DFT results

1. LiCu₂F₄ (C2/m): r²SCAN (remark: the magnetic order is undecided) largest site-resolved magnetic moment 0.42 μ_B, μ_0M_s 0.15 T, absolute value of the spin polarization at EF 100 %, energy gain of the FM state over the most stable alternative spin configuration 2 meV per magnetic atom